DFT results

Sr2Zn4AlGe3 [P-4m2], neutral Ge vacancy (4-fold site), 30-atom cell, from the pure elements by AM05 (remark: doubtful: it includes the strain energy of another functional's geometry) → formation energy 1.59 eV
CdIn$_{4}$As$_{4}$Se [#160], (11$\bar{2}$0) face, 6.5 Å thick by LDA → EA 4.64 eV
Hf2GeSb [P63/mmc], neutral Ge vacancy, 32-atom cell, from the pure elements by PBEsol → formation energy 3.38 eV
Zr$_{3}$S$_{4}$Te$_{2}$ [#156], neutral vacancy on the zirconium sublattice (site 2 of 3), 36-atom simulation cell, with respect to the elemental phases by HSE06+D3(BJ) (remark: doubtful: it includes the strain energy of another functional's geometry) → formation energy 5.59 eV